Computed values

According to r²SCAN, TiNb4Mo3 (P4mm) has a heat of formation of -0.07 eV/atom.
According to r²SCAN, the (12-32) ErCu4Be surface (R3m) has a surface formation energy of 1.78 J m⁻².
According to r2SCAN+rVV10, SrBe(PO4)F (Cc) has a V/N of 11.3 Å³ per atom.
At the r²SCAN level, Ti6CSe2 (C2/m) shows a V/N of 14.8 Å³ per atom.
According to optB88-vdW, kawazulite (Bi2Te2Se) has a total magnetic moment per atom of 0.00 μ_B/atom.
According to HSE06, NdPa2O6 (P-3m1) (remark: 4f moments left out; the magnetic order is undecided) has a total magnetic moment per atom of 0.11 μ_B/atom.
At the r²SCAN level, Cu3Au-type Pt3Ge shows a heat of formation of -0.21 eV/atom.
At the the study of doping limits (r2SCAN+rVV10, against HSE06's band edges) level, kesterite AgCuZnSnSe4 shows a depth of the n-type pinning level below the bottom of the conduction band of 0.138 eV and a p-type pinning energy relative to the VBM of 0.13 eV.
At the RPBE level, the (301) surface of Pd4Au5 (I4/mmm) shows a DFT (RPBE) adsorption energy for O* of 2.017 eV, an OOH adsorption energy using the revised PBE functional of Hammer, Hansen and Nørskov of 4.19 eV and a relative adsorption energy E_ad(O) − E_ad(OOH) at the RPBE level of -2.17 eV.
According to r²SCAN, PbNi2F9 (P321) has a D_calc of 5.42 g/cm³, a ΔE vs. competing phases of 46 meV/atom and a cohesion energy of 3.71 eV/atom.
At the a fit to the RPA's screening (on r2SCAN's bands) level, BaGa2As2 (P21/c) shows an inverse screening length μ of 1.18 Å⁻¹.
According to r²SCAN, NdAuIn (P-62m) has a D_calc of 10.38 g/cm³, a ΔE vs. competing phases of -64 meV/atom and a Fermi-level density of states of 0.44 per eV per atom.
According to r²SCAN, the (112) HfVP surface (Pnma) has an E_vac − E_F of 3.94 eV.
When YVO4 (I41/amd) is measured, the band gap is 3.7 eV (phosphor host, Eu activated) and the density is 4.23 g/cm³ (single crystal, 300 K). At the B3LYP level, scheelite-type YVO4 shows a theoretical minimum direct energy gap of 4.72 eV, a D_calc of 4.67 g/cm³ and a ΔE vs. competing phases of 57 meV/atom.
At the r²SCAN level, ScAl2Si (P4/mmm) shows a heat of formation of -0.38 eV/atom.
According to r2SCAN+rVV10, RbCu2TaTe4 (Ama2) has a total magnetic moment per atom of 0.00 μ_B/atom.